DFT results

GaAl3P4 (space group P-43m, no. 215), Mo replacing Al (Mo_Al), ordered phase of the alloy by HSE06 -> zero-phonon energy for hole capture at a centre of charge 0 1.27 eV, d_FC (hole capture, initial charge state 0) 0.12 eV, emission peak energy for radiative hole capture in charge state 0 1.15 eV, luminescence band width at room temperature for capture of a hole by the defect with charge 0 0.18 eV
silicon-I, vanadium interstitial defect, charge +1, spin 2, about D2d symmetry, nucleus: V with 10 Si at 2.47 to 2.75 Å, part of the defect and with the most spin by r²SCAN on HSE06 geometries (remark: the ground state is unsure) -> N↑ − N↓ in the atom's Voronoi cell 2.543 electrons